Calculated properties

According to r²SCAN+rVV10, monoclinic TaN3H9F5 (#14) has a per-atom electron population of the occupied F(2p) states of 5.6 and a F 2p-band center vs. VBM (occupied states) of -2.31 eV.